the aqueous reaction SiHF(SiH3)2 + NH2OH → SiF(ONH2)(SiH3)2 + H2, undissociated molecules at 1 mol/L in pure water, no explicit solvent / ωB97M-V/SMD//B3LYP-D4 (remark: checked against only a few measurements) / free energy of reaction ΔG$_{r}$ (T = 25 °C) -66.0 kJ/mol / electronic reaction energy ΔE -66.6 kJ/mol
AlH(CH$_{3}$)Cl on the Al/Cu-terminated (101) facet of the θ phase of CuAl$_{2}$ / RPBE//rev-vdW-DF2 (remark: the same calculation in rev-vdW-DF2 missed its lab check) / binding energy to the surface (negative if bound) -0.78 eV / formation energy taking Al(s), CH$_{4}$(g), HCl(g) and H$_{2}$(g) as the reference states -0.77 eV
ordered Hf$_{0.5}$Zr$_{0.5}$O$_{2}$ (Pc), W substitutional on Hf paired with a Sc substitutional on Hf ($\mathrm{W_{Hf}}$–$\mathrm{Sc_{Hf}}$), polar orthorhombic phase, Hf and Zr in alternate (001) planes, charge 0, spin 1/2, about C1 symmetry, nucleus: Zr with 7 O at 2.03 to 2.27 Å, 3.41 Å from the atom with the most spin / PBEsol on HSE06 geometries / spin density integrated over the atom's Voronoi cell 0.014 electrons
orthorhombic Hf0.5Zr0.5O2 between W(001) electrodes with 6.0 more O per nm², W atom (bonded to 2 O at 2.08 to 2.11 Å and 8 W at 2.74 to 3.40 Å; 2.4 Å from the defect's centre; in the electrode's outer plane that the polarization points towards) at an O vacancy (2.1 Å into the orthorhombic Hf0.5Zr0.5O2 from the electrode's outer plane that the polarization points towards) in a stack / r2SCAN ΔSCF (remark: atoms' shifts narrowly missed their lab check; one small model of the interface; the stack has a lower, rebuilt form) / Fermi-level-referenced W 4f7/2 binding energy (calibrated with one measured line) 31.39 eV / W 4f core-level shift relative to the mean binding energy inside the defect-free electrode 0.41 eV
bilayer of GaSe-type Ga2SSe (S-Ga-Ga-Se from the bottom) on SnS2 sliding from AbC AbbA to AbC BccB stacking, sites lettered from the bottom, anions in capitals, strained to a common lattice / r2SCAN+rVV10 (remark: not checked against measurements; the shear stress is rough) / peak interlayer shear stress (out of AbC BccB stacking) 300 MPa
uncovered (110) face of tantalum, surface Ta atom (bonded to 10 Ta, and to 2 C and W of the adsorbate; level with the adsorbate-free surface's top heavy atom; one of 2 alike) beside the adsorbed product of the step W(CO)5* → W(CO)4* + CO* (earlier: W(CO)6 dissociates at its bond to CO), coverage 0.81 per nm² / RPBE ΔSCF on r2SCAN+rVV10 geometries (remark: its lab check passed, but had no case like this; the product may have lower forms) / Ta 4f7/2 core-level binding energy relative to E$_{F}$ (calibrated against one experimental peak) 22.00 eV / Ta 4f7/2 CLS relative to the substrate component 0.43 eV
oxidation by aqueous H$_{2}$O$_{2}$ plus HF of the Si-Si back bond of SiH-Si at a corner of an H-capped Si10 cluster ((111) model), 3 further explicit waters, etchant at 1 mol/L, its parts already together, one-step oxidation / r2SCAN-D4/SMD//B3LYP-D4 (remark: this method missed its lab check; the change with temperature is unreliable) / log10 of the per-bond transition state theory rate in s⁻¹ at 80 °C with 1 M preformed etchant complex -1.1
layered hexagonal phase of GaN containing magnesium at 16.7% and zirconium at 16.7% of the cation sites, constrained to stay flat, clamped to the wurtzite phase's (0001) plane at -2% biaxial strain, one quasi-random Ga32Mg8Zr8N48 cell / r2SCAN+rVV10 / effective coordination number of N 3.1 / mean bond length around N 1.877 Å